- ordered Hf3.5Ti0.5Mo3 [No. 6]: HISS (remark: doubtful: it includes the strain energy of another functional's geometry) energy of mixing from Ti4Mo3 and Hf4Mo3 in the R-3m structure 4.531 meV/atom